DFT results

At the r2SCAN+U level, monoclinic SrMn(SeO3)2 [#14] shows a DOS effective mass md* of the conduction band of 7.5 m_0, a CB effective density of states at 300 K of 5.1e+20 cm⁻³, a ΔE to next CB (same spin) of 0.00 eV, a hole effective mass mp* of 49 m_0, a mh* (DOS) of 18 m_0 and a hole effective density of states (Nv) at 300 K of 1.9e+21 cm⁻³.